Computed values

Ca2O3Sr (space group #164) was studied in LMBJ, where its calculated widest band gap in the vicinity of the Fermi level equals 5.212 eV and its calculated HOMO-LUMO gap equals 5.212 eV.